Computed values

We ran LDA on r²SCAN+rVV10 geometries on a slab model of the orthorhombic Pca21 ZrO$_2$ (010) surface (free-standing, 6 cation layers) (polar axis c, with 2 HCl taken up on each face per 27 Å² cell) (remark: not checked against measurements) and found that its surface energy (mean of both faces, relative to the crystal and free HCl at 0 K) is -0.6 J/m², its energy relative to the bulk monoclinic (P21/c) phase and free HCl at 0 K is -120.3 meV per cation, its energy of the crystal that it was cut from relative to the bulk monoclinic (P21/c) phase is 40.1 meV per cation and its energy change from the bare film (per HCl taken up, negative if favorable) is -2.096 eV.
We ran r²SCAN+rVV10 on wurtzite AlN with Zn on 18.8% of the cation sites and compensating vacancies on 6.25% of the N sites (stress-free, one quasi-random Al39Zn9N45 cell) and found that its longitudinal sound speed along c at open circuit is 9.49 km/s.
We ran rev-vdW-DF2 on an ordered monolayer of the silanetriol C11H26O3Si (O-H* + R-Si(OH)3 → O-Si(OH)2R* + H2O, R = undecyl) on α-cristobalite SiO$_2$(101) surface with 4.9 single silanol groups per nm² (4.9 molecules per nm², 2 per cell) (remark: this kind of calculation missed its lab check; such tilts were far too large; the silanes aren't cross-linked) and found that its mean tilt of the tails from the surface normal is 28.5 degrees.
We ran r²SCAN+rVV10 on the band of the rock of CH3 bonded to N (mixed with the rock of CH3 bonded to C; the lower in wavenumber of 2 such; 5 modes per cell) at the reacting site after the step Si-H* + Hf(NEtMe)4 → Si-Hf(NEtMe)3* + HNEtMe on Si(100)-(2×1), with one H on each dimer atom (1.2 nm² cell) (remark: not checked against measurements; this method's intensities are noisy on Si and Ge, and weak ones by twofold or more; the product may have lower forms) and found that its infrared intensity (per cell, field normal to the surface) is 5.3 km/mol.
We ran PBEsol ΔSCF on r²SCAN geometries on a pair made of Hf-site Al and Hf-site Al in monoclinic hafnium oxide [P2$_1$/c, no. 14] (charge -2, atom: Al with 6 O at 1.87 to 2.21 Å, part of the defect) (remark: such values missed their lab check, which had only other elements) and found that its core-level Al 2p binding-energy shift (relative to Al on Hf's site at charge -1) is -0.42 eV.
When a Ga atom (bonded to 4 O; 3.46 Å from the defect) at an O vacancy holding two H (charge +2; as one H on metal and a hydroxyl; the missing O was bonded to 1 In, 1 Ga and 1 Zn; nearest metals In at 2.0 Å, Ga at 2.0 Å, Zn at 2.5 Å, Zn at 2.9 Å and Ga at 2.9 Å) in a-InGaZnO$_4$ (cooling rate 3 K/ps) is calculated with r2SCAN (remark: not checked against measurements; a learned potential made the glass; without the cell's charged background, about 0.2 eV higher per unit of positive charge; with the core hole its sign may differ), the initial-state Ga 1s binding-energy shift (relative to its element's mean in the defect-free film) is 0.05 eV and the initial-state Ga 1s binding-energy shift (relative to the same atom without the defect) is 0.07 eV.
When Ba-site-substituted BaZrO$_3$ in the perovskite structure (4 Ca per 8 f.u.) (one quasi-random cell, stress-free, space group Pm) is calculated with r²SCAN+rVV10 (remark: not checked against measurements), the share of O in the valence band edge is 0.95, the share of Zr in the conduction band edge is 0.84, the share of O in the conduction band edge is 0.06 and the share of Ca in the conduction band edge is 0.05.
When tetragonal dicobalt boride (Co$_2$B) [I4/mcm, no. 140] is calculated with optB88-vdW//rev-vdW-DF2 (remark: not checked against measurements), the energy of formation is -0.2 eV per atom.